The (11-20) surface of In6Sn (R-3) (14.0 Å film) was studied in hybrid DFT (HSE06) (remark: doubtful: it includes the strain energy of another functional's geometry), where its γ_surf equals 0.3 J m-2.
A Ta_Se center in β-InSe (1/16 substitution) was studied in DFT (r2SCAN), where its cell spin magnetic moment equals 1 Bohr magnetons and its maximum atom-resolved spin moment equals 0.431 Bohr magnetons.
the (1 0 0) MgPbS2 surface (C2/m, no. 12) (5.6 Å thin film) was studied in DFT (PBEsol), where its EA equals 3.0 eV.
Within DFT (r2SCAN), Sc5TiIn6 (Immm) is found to have a maximum atom-resolved spin moment of 1.454 Bohr magnetons.
the (0 0 1) Ti3Pd4 surface (I4/mmm, no. 139) (10.2 Å thin film) was studied in DFT (PBEsol), where its γ_surf equals 2.3 J m-2.
A neutral Cu_S center in Cu2ZrSSeTe (P-1, no. 2) (24-atom simulation cell) was studied in DFT (PBEsol), where its calculated highest occupied to lowest unoccupied eigenvalue gap equals 0.000 eV.
Within DFT (PBEsol), the (11-20) Pd2Ni2AgIn5 surface (P3m1, no. 156) (4.4 Å thin film) is found to have an electronic density of states near the Fermi level (within about 0.2 eV) of 0.634 states/eV per atom.
Ba2Sr2Ca3 (R-3m, no. 166) was studied in DFT (PBEsol), where its electronic density of states near the Fermi level (within about 0.4 eV) equals 1.407 states/eV per atom.